Simulation summary

compound; case; method; remark; result
Cl adsorbed on clean cubic TaN(100), coverage 15.6 nm⁻²; reaction HCl(g) → Cl(surface) + 1/2 H2(g), 0.77 nm^2 surface supercell; rev-vdW-DF2//r²SCAN+rVV10; "not checked against measurements; a rebuilt layer, which a real surface needn't reach; r2SCAN+rVV10's magnetism here may be an artefact; the slab may be too thin; the starting surface has a lower form"; average reaction energy from zero to this coverage -1.29 eV
hydroxylated monoclinic ZrO2 (-111) slab, 4.5 bridging OH per nm², 4.5 OH per nm² replaced by Cl; reaction OH(surface) + HCl(g) → Cl(surface) + H2O(g), 1.33 nm^2 surface supercell; RPBE//r²SCAN+rVV10; not checked against measurements; "average reaction energy from zero to this coverage -0.26 eV; avg. reaction energy, initial coverage 3.0 nm⁻², final coverage as stated -0.02 eV"
Si0.5Ge0.5(100) with 19.6 O atoms per nm² adsorbed onto its 2×1 phase of doubly H-occupied dimers (one H on each atom); reaction 1/2 O2(g) → O(surface), 1.23 nm^2 surface supercell; r²SCAN+rVV10; "this method missed its lab check on metals; a rebuilt layer, which a real surface needn't reach; one random arrangement of the alloy"; "average reaction energy from zero to this coverage -3.78 eV; avg. reaction energy, initial coverage 13.1 nm⁻², final coverage as stated -3.61 eV"
initially bare InP(110), after adsorbing 1.4 Cl per nm²; reaction Cl(g) → Cl(surface), 1.47 nm² cell; rev-vdW-DF2//r²SCAN+rVV10; r2SCAN+rVV10 missed its lab check on metals; average reaction energy from zero to this coverage -2.97 eV
α-quartz SiO2(0001) with 9.7 geminal silanols per nm², after replacing 0.7 OH per nm² by Cl; reaction OH(surface) + 1/2 Cl2(g) → Cl(surface) + 1/2 O2(g) + 1/2 H2(g), 1.44 nm² cell; rev-vdW-DF2//r²SCAN+rVV10; not checked against measurements; average reaction energy from zero to this coverage 2.04 eV
F adsorbed on clean Cu(111), coverage 18.2 nm⁻²; reaction F(g) → F(surface), 0.66 nm^2 surface supercell; RPBE//r²SCAN+rVV10; "r2SCAN+rVV10 missed its lab check; a rebuilt layer, which a real surface needn't reach"; average reaction energy from zero to this coverage -3.21 eV
anatase TiO2(001) with 4.7 terminal OH nm⁻², after F substitution of 1.6 OH nm⁻²; reaction OH(surface) + 1/2 F2(g) → F(surface) + 1/2 O2(g) + 1/2 H2(g), 1.28 nm^2 surface supercell; HSE06//r²SCAN+rVV10; "not checked against measurements; a rebuilt layer, which a real surface needn't reach"; average reaction energy from zero to this coverage -0.76 eV
initially bare Ir(111), after adsorbing 7.9 Cl per nm²; reaction HCl(g) → Cl(surface) + 1/2 H2(g), 0.76 nm² cell; r²SCAN+rVV10; this method missed its lab check; average reaction energy from zero to this coverage -0.91 eV
restructured clean m-HfO2(001) after substituting 2 Cl for each of 5.7 O atoms per nm²; reaction O(surface) + 2 HCl(g) → 2 Cl(surface) + H2O(g), 1.05 nm^2 surface supercell; RPBE//r²SCAN+rVV10; "not checked against measurements; a rebuilt layer, which a real surface needn't reach"; "average reaction energy from zero to this coverage -0.72 eV; avg. reaction energy, initial coverage 2.8 nm⁻², final coverage as stated -0.37 eV"
RuAl(110) + 12.0 I/nm² (adsorbed on the bare surface); reaction 1/2 I2(g) → I(surface), 1.00 nm^2 surface supercell; r²SCAN+rVV10; "this method missed its lab check; a rebuilt layer, which a real surface needn't reach; r2SCAN+rVV10's magnetism here may be an artefact"; "average reaction energy from zero to this coverage -1.35 eV; avg. reaction energy, initial coverage 8.0 nm⁻², final coverage as stated -0.29 eV"
rearranged fluorinated wurtzite ZnO(10-10) with surface F, after 4.5 O/nm² are each replaced by 2 F; reaction O(surface) + F2(g) → 2 F(surface) + 1/2 O2(g), 1.34 nm^2 surface supercell; r²SCAN+rVV10; "not checked against measurements; a rebuilt layer, which a real surface needn't reach"; average reaction energy from zero to this coverage -4.65 eV
F adsorbed on clean Ru(0001), coverage 1.3 nm⁻²; reaction F(g) → F(surface), 0.76 nm^2 surface supercell; r²SCAN+rVV10; this method missed its lab check; average reaction energy from zero to this coverage -4.22 eV
O adsorbed on clean Pt(111), coverage 22.5 nm⁻²; reaction H2O(g) → O(surface) + H2(g), 0.80 nm^2 surface supercell; r²SCAN+rVV10; "this method missed its lab check; a rebuilt layer, which a real surface needn't reach; r2SCAN+rVV10's magnetism here may be an artefact"; average reaction energy from zero to this coverage 1.63 eV
F-exchanged Si(100)-(2×1):Cl (one Cl per dimer atom) with 6.8 Cl per nm² converted to F; reaction Cl(surface) + HF(g) → F(surface) + HCl(g), 1.18 nm^2 surface supercell; HSE06//r²SCAN+rVV10; r2SCAN+rVV10 missed its lab check on metals; "average reaction energy from zero to this coverage -0.19 eV; avg. reaction energy, initial coverage 5.1 nm⁻², final coverage as stated -0.17 eV"
initially unpassivated, dimerized germanium (100) in the buckled p(2×2) structure, after adsorbing 3.1 chlorine atoms per nm²; reaction Cl(g) → Cl(surface), 1.28 nm^2 surface supercell; r²SCAN+rVV10; this method missed its lab check on metals; average reaction energy from zero to this coverage -3.57 eV
Br adsorbed on clean Al(110), coverage 6.7 nm⁻²; reaction HBr(g) → Br(surface) + 1/2 H2(g), 0.90 nm^2 surface supercell; r²SCAN+rVV10; this method missed its lab check; average reaction energy from zero to this coverage -1.63 eV